formula, case, method, remark, result
silicon-I, "silver substitutional, charge +1", DFT (r2SCAN), "rough, as its electronic state depends on the k-points; sensitive to a small gap between the defect's levels", radial force constant of the shortest Ag–Si pair 6.0 eV/Å²; bond-stretching force constant between silver and each of its 2nd to 3rd closest silicon atoms 4.3 eV/Å²; Ag–Si stretching force constant for the 4th nearest Si atom 3.6 eV/Å²
O interstitial in low-density amorphous InGaZnO4 (5.53 g/cm³), "at a site where it rests at charge 0 as a peroxide ion, with O bonded to Zn at 2.00 Å, In at 2.12 Å, Zn at 2.35 Å, In at 2.64 Å, and O bonded to In at 2.09 Å", HISS, "a learned potential made the glass; not checked against measurements, and a related check on crystals missed; one site in one model", trap depth E_c − E_t (0/2-) 2.03 eV; trap level E_t − E_v (0/2-) 1.39 eV